Simulation summary

- cubic NaI [F-43m]: HSE06@PBE calculated electronic band gap 4.68 eV; vs observed: NaI (Fm-3m): band gap 5.9 eV (300 K, Tl-activated scintillator)
- hexagonal Sc$_{3}$YB$_{8}$ [P6/mmm], Va$_\text{B}^{0}$ center (site 2 of 2), 24-site supercell, all Δμ = 0 relative to the elemental phases: PET-OMAD-S (machine-learned potential) formation energy 2.83 eV
- monoclinic Al$_{2}$B$_{2}$N$_{3}$P [Cm]: DFT (PBEsol) formation energy -0.69 eV atom⁻¹
- ordered W$_{0.5}$Mo$_{0.5}$S$_{1.25}$Se$_{0.75}$, I$_\text{Se}$ center (site 2 of 3) in a sheet, x_I = 11.1%: DFT-LDA (remark: doubtful) electron affinity 3.99 eV